First-principles data

With DFT-r2SCAN, we obtain for a neutral Zn vacancy (VZn) in Cu2ZnSiTeSe3 [P1, #1] a change of the net moment by a vacancy of 0.00 μB. Calculations on a neutral O vacancy in InNbO4 [P2/c] with DFT-r2SCAN yield a change of the net moment by a vacancy of 0.00 μB. Calculations on a neutral Cu vacancy (VCu) in Ba2PdCu [Pmmn, #59] with DFT-r2SCAN yield a change of the net moment by a vacancy of 0.00 μB. With DFT-HSE06, we obtain for a neutral Te vacancy (VTe) in CuMgInTe3 [I-42d, #122] a change of the net moment by a vacancy of 0.00 μB. Calculations on a neutral Mg vacancy (VMg) in BaMg5Sb4 [P-3m1, #164] with r2SCAN+rVV10 yield a change of the net moment by a vacancy of 0.00 μB. With r2SCAN+rVV10, we obtain for a neutral Se vacancy (VSe) in BaLa3Se4 [P63/mmc, #194] a change of the net moment by a vacancy of 0.00 μB. With r2SCAN+rVV10, we obtain for a neutral Sb vacancy in Mg2ScSbO6 [R3] a change of the net moment by a vacancy of 1 μB. Calculations on a neutral N vacancy (VN) in TiNbN2 [P63/mmc, #194] with DFT-r2SCAN yield a change of the net moment by a vacancy of 0.02 μB. With DFT-r2SCAN, we obtain for a neutral O vacancy in HfTeO5 [Cc] a change of the net moment by a vacancy of 0.00 μB. With DFT-r2SCAN, we obtain for a neutral Se vacancy (VSe) in AgAlGeSe4 [I-4, #82] a change of the net moment by a vacancy of 0.00 μB. Calculations on a neutral O vacancy (VO) in Hf3SnO8 [P2, #3] with DFT-r2SCAN yield a change of the net moment by a vacancy of 0.00 μB. Calculations on a neutral Y vacancy (VY) in Y2Rh3Sn5 [Cmc21, #36] with DFT-r2SCAN yield a change of the net moment by a vacancy of 0.00 μB. Calculations on a neutral O vacancy (VO) in triclinic Cu4O(AsO4)2 with DFT-r2SCAN yield a change of the net moment by a vacancy of 0.00 μB. With DFT-r2SCAN, we obtain for a neutral O vacancy (VO) in Ba4InSbO8 [Cmmm, #65] a change of the net moment by a vacancy of 0.00 μB. Calculations on a neutral O vacancy in spinel CdIn2O4 [Fd-3m] with DFT-r2SCAN yield a change of the net moment by a vacancy of 0.00 μB. Calculations on a neutral Zn vacancy (VZn) in Zn3BeS4 [R3m, #160] with DFT-r2SCAN yield a change of the net moment by a vacancy of 0.16 μB. Calculations on a neutral Br vacancy in Cs2AuBr5 [I4mm] with r2SCAN+rVV10 yield a change of the net moment by a vacancy of 0.62 μB. Calculations on a neutral Cu vacancy (VCu) in Cu2GaS3 [Cc, #9] with DFT-r2SCAN yield a change of the net moment by a vacancy of 0.00 μB. Calculations on a neutral Te vacancy in Cu2GeTe3 [Imm2] with r2SCAN+rVV10 yield a change of the net moment by a vacancy of 0.00 μB. With DFT-r2SCAN, we obtain for a neutral Mn vacancy in Mn2Ni5Si [P4/mmm] a change of the net moment by a vacancy of -4.37 μB. With DFT-r2SCAN, we obtain for a neutral Al vacancy (VAl) in Ga7AlAs8 [F-43m, #216] a change of the net moment by a vacancy of 0.00 μB. With DFT-r2SCAN, we obtain for a neutral O vacancy in Sr2ScSbO6 [P21/c] a change of the net moment by a vacancy of 0.00 μB. Calculations on a neutral S vacancy (VS) in RbPt2S3 [R-3m, #166] with DFT-HSE06 yield a change of the net moment by a vacancy of 0.00 μB. With r2SCAN+U, we obtain for a neutral Mn vacancy in pyrophanite (MnTiO3) [R-3] a change of the net moment by a vacancy of 3 μB. With r2SCAN+rVV10, we obtain for a neutral Cd vacancy (VCd) in Hg4CdSe5 [I-4m2, #119] a change of the net moment by a vacancy of 0.00 μB. Calculations on a neutral Mo vacancy (VMo) in monoclinic molybdenum dioxide [P21/c, #14] with DFT-r2SCAN yield a change of the net moment by a vacancy of 1.38 μB. With DFT-r2SCAN, we obtain for a neutral Ag vacancy (VAg) in kesterite-type Ag2ZnGeS4 a change of the net moment by a vacancy of 0.00 μB. Calculations on a neutral O vacancy (VO) in Ca4Ta6O19 [I23, #197] with DFT-r2SCAN yield a change of the net moment by a vacancy of 0.00 μB. With DFT-r2SCAN, we obtain for a neutral Cu vacancy (VCu) in Cu2GeSe2S [Cc, #9] a change of the net moment by a vacancy of 0.00 μB. Calculations on a neutral O vacancy (VO) in manganese metasilicate [C2/c, #15] with r2SCAN+U yield a change of the net moment by a vacancy of 0.00 μB. Calculations on a neutral In vacancy in In4AsP3 [Amm2] with DFT-r2SCAN yield a change of the net moment by a vacancy of 2.18 μB. With r2SCAN+rVV10, we obtain for a neutral Ga vacancy (VGa) in Y6GaTe3Se2 [C2/m, #12] a change of the net moment by a vacancy of 0.00 μB.